Calculated properties

crystal, space group, case, method, remark, result
BaPdPtO6, "P312, no. 149", -, r2SCAN meta-GGA, -, "root mean square atomic displacement (O, ∥ c, 298 K) 0.113 Å; rms vibrational amplitude of oxygen in a direction perpendicular to c at 298 K 0.101 Å"
SrLaRh2O6, "Imm2, no. 44", -, HSE06 hybrid DFT, -, calculated band gap Eg 0.37 eV
MoN on 4H-SiC(0001), -, -, r2SCAN meta-GGA, -, interface energy -1.65 J/m2
TlHgO(PO4), "C2/c, no. 15", -, r2SCAN meta-GGA, -, EFG tensor eigenvalue Vzz for Tl -41.6 ×10²¹ V/m²; EFG tensor eigenvalue Vzz for Hg -41.3 ×10²¹ V/m²; electric field gradient asymmetry η at the mercury nucleus 0.75; unsigned quadrupole coupling constant (QCC) of Hg 386 MHz; highest NQR transition frequency for Hg 210 MHz
Zn2MnS3, "Cc, no. 9", -, r2SCAN meta-GGA, -, "root-mean-square displacement of zinc atoms along a at 298 K 0.108 Å; u_rms(Zn) along b at 298 K 0.107 Å; root mean square atomic displacement (Zn, ∥ c, 298 K) 0.107 Å; root-mean-square displacement of manganese atoms along a at 298 K 0.108 Å; u_rms(Mn) along b at 298 K 0.107 Å; root mean square atomic displacement (Mn, ∥ c, 298 K) 0.112 Å"
Cu4Au2Zn, "I4/mmm, no. 139", -, r2SCAN meta-GGA, -, unsigned quadrupole coupling constant (QCC) of Au 217 MHz; highest NQR transition frequency for Au 112 MHz
Y2IrPt3Ga4, "P-4m2, no. 115", -, r2SCAN meta-GGA, -, EFG tensor eigenvalue Vzz for Ir 7.50 ×10²¹ V/m²; electric field gradient asymmetry η at the iridium nucleus 0.00; unsigned quadrupole coupling constant (QCC) of Ir 148 MHz; highest NQR transition frequency for Ir 74.0 MHz
Nb(110) on LaInO3(010) (orthorhombic perovskite structure), -, -, r2SCAN+rVV10 with HSE06 band edges, the interface didn't stay intact, φBn 0.75 eV
Ba7Bi(BO3)6, R-3, -, r2SCAN shifted to the HSE06 gap, -, calculated energy difference ΔE (absorption onset minus band gap) 0.08 eV; direct absorption edge (α = 10 μm⁻¹) 1.68 eV; direct absorption coefficient at 589 nm 9.8 per μm; theoretical maximum power conversion efficiency of a 0.5 μm thick solar cell from direct absorption 16.7 %
WMo3Se4S4, "P3m1, no. 156", positive charge carriers (holes), r2SCAN + SOC, "The undoped crystal's own electrons and holes change the coefficient by 10 μV/K or more up to 10¹⁸ per cm³ at 600 K and up to 10¹⁹ at 900 K, and the second set's often at heavier doping and lower temperature too. Those values hang on the gap, and on giving electrons and holes the same relaxation time. r2SCAN usually makes a gap too narrow. HSE06 gives these bands a gap of 0.90 eV", max. power factor/τ (T = 300 K) 5.5 ×10¹⁰ W/(m K² s); max. power factor/τ (T = 600 K) 15 ×10¹⁰ W/(m K² s); max. power factor/τ (T = 900 K) 30 ×10¹⁰ W/(m K² s)
Ag2NiF6, "P4_2/mnm, no. 136", -, r2SCAN meta-GGA, -, magnetic Curie temperature 110 K; mean-field ordering temperature 209 K; width of the magnon spectrum 120 meV
Ta2Fe3Pt, "P6_3/mmc, no. 194", -, r2SCAN meta-GGA, -, electric field gradient asymmetry η at the tantalum nucleus 0.13
LuBiO4, "C2/c, no. 15", positive charge carriers (holes), HSE06 + SOC, -, "Seebeck coefficient (1e+18 cm⁻³ doping, 600 K) 777 μV K⁻¹; Seebeck coefficient (1e+19 cm⁻³ doping, 600 K) 579 μV K⁻¹; Seebeck coefficient (1e+20 cm⁻³ doping, 600 K) 382 μV K⁻¹; Seebeck coefficient (1e+21 cm⁻³ doping, 600 K) 200 μV K⁻¹"
FeCo2Pt9, "P4/mmm, no. 123", -, r2SCAN + SOC, -, magnetocrystalline anisotropy K 0.060 MJ/m³; magnetocrystalline energy 0.022 meV per magnetic atom
monoclinic perovskite LaVO3, -, -, r2SCAN+U, -, EFG tensor eigenvalue Vzz for La -10.1 ×10²¹ V/m²; electric field gradient asymmetry η at the lanthanum nucleus 0.82; unsigned quadrupole coupling constant (QCC) of La 50.1 MHz; highest NQR transition frequency for La 9.96 MHz
Ca2RhIr3Sn4, "P-4m2, no. 115", -, r2SCAN meta-GGA, -, EFG tensor eigenvalue Vzz for Rh 2.02 ×10²¹ V/m²
ilmenite-type MgSiO3, -, "point defect Si_Mg, Δμ at the growth limit of lowest defect ΔHf", r2SCAN with HSE06 band edges, -, E_form at the VBM (q = +1) -0.66 eV
Cu2ZnSiSeS3, Cm, -, GW (G0W0 from r2SCAN), -, calculated Eg (direct) 2.34 eV; calculated band gap including spin-orbit coupling 2.33 eV; calculated lowest direct energy gap with spin–orbit effects 2.33 eV
SrCaFeSnO6, "F-43m, no. 216", -, r2SCAN meta-GGA, -, Dsw 264 meV Å²; Aex 3.5 pJ/m
Fe4NiPt5, "P4/mmm, no. 123", -, r2SCAN + SOC, -, orbital moment of Ni for a-axis magnetisation 0.052 Bohr magnetons
Cu2O, "Pn-3m, no. 224", "point defect F_O, Δμ at the growth limit of lowest defect ΔHf", r2SCAN with HSE06 band edges, -, defect formation energy at mid-gap 1.59 eV
wadeite (K2ZrSi3O9), -, "substitutional vanadium impurity at the zirconium site, Δμ at the growth limit of lowest defect ΔHf", r2SCAN with HSE06 band edges, -, defect formation energy at mid-gap 0.28 eV
PdPtZn6, "Fmmm, no. 69", -, r2SCAN meta-GGA, -, EFG tensor eigenvalue Vzz for Pt -9.22 ×10²¹ V/m²; electric field gradient asymmetry η at the platinum nucleus 0.55
RbHgInCl4, "P2_1/m, no. 11", -, r2SCAN+rVV10, -, unsigned quadrupole coupling constant (QCC) of Hg 45.5 MHz; highest NQR transition frequency for Hg 23.3 MHz